tetragonal AcZnPO in P4/nmm, No. 129, (100) face, 18.3 Å thin film; HISS; CBM depth below vacuum: 2.29 eV
monoclinic MnPdO4 in P21/c, No. 14, Cu on the Pd site, 1 out of 6; r2SCAN (remark: doubtful: the moment doesn't fit the electron count, so bands are partly filled on this k-mesh); computed HOMO-LUMO energy gap ΔEHL: 0.000 eV
Nb2PtRh5 in Fmm2, close pair; MS-B86bl (remark: doubtful: it includes the strain energy of another functional's geometry); pairwise interaction energy ΔE_int (positive = repulsive): 0.141 eV
triclinic FrSnTe3 in P-1, No. 2; PBEsol (remark: doubtful: it relaxed to a cell whose proportions differ from the given one's by over 8%); formation energy from the elements: -0.43 eV per atom
trigonal MoMnGaC in P-3m1, No. 164, (11-20) face, 7.4 Å thin film; LDA (remark: doubtful: it includes the strain energy of another functional's geometry); surface formation energy: 2.60 J/m2
rhombohedral Al4HfZr2C6 in R3m, No. 160, Cd on the Al site (site 2 of 4), 1 out of 16; r²SCAN+SOC (remark: doubtful: it includes the strain energy of another functional's geometry); energy of substitution: 3.41 eV
trigonal NaGeBiTe3 in P3m1, No. 156, (11-20) face, 6.5 Å thin film; r2SCAN; computed energy band gap: 0.78 eV
monoclinic ScBiSe3 in P21/m, No. 11, (010) face, 3.9 Å thin film; PBEsol; ionization energy: 5.64 eV
orthorhombic FeRu3Zn12 in Amm2, No. 38; PBEsol; total magnetic moment per atom: 0.12 Bohr magnetons per atom
tetragonal K2NaNbSe4 in I-42m, No. 121, (100) face, 15.9 Å thin film; HSE06 (remark: doubtful: the cells may differ in a second way, such as a distortion that only some of them made, so their differences needn't come from the stated change); ionization energy: 6.20 eV
NiCu in C2/m, (001) surface, 11.5 Å film; PBEsol; mean nearest-neighbour distance: 2.412 Å; separation of the film's two opposite outermost atomic planes: 10.84 Å; minimum distance between any two atoms: 2.374 Å
trigonal Y3RhPd2Sn3 in P31m, No. 157, Ge on the Sn site, 1 out of 9; PBEsol; energy of substitution: 0.13 eV
monoclinic Mn6Fe3CoNi2 in Cm, No. 8; MACE-MPA-0 (machine-learned potential); formation energy from the elements: 0.04 eV per atom
rhombohedral Mg2LaNi9 in R-3m, No. 166, neutral Ni monovacancy (site 1 of 3), supercell of 36 atoms; PBEsol; electronic DOS in a window of about ±0.4 eV centered on the Fermi energy: 1.110 states/eV per atom; spin polarization P close to the Fermi level: -16.20 %; total magnetization of the cell: 4.532 μ_B; highest spin magnetic moment among all atomic sites: 0.245 μ_B
Cs2CdAsH in P21/m, (100) surface, 21.7 Å film; r2SCAN; surface formation energy: 0.10 J/m2
tetragonal Cs2SrCdAs2 in P-4m2, No. 115, Rb on the Cs site, 1 out of 8; PBEsol; computed largest energy gap near the Fermi level: 0.640 eV; computed HOMO-LUMO energy gap ΔEHL: 0.640 eV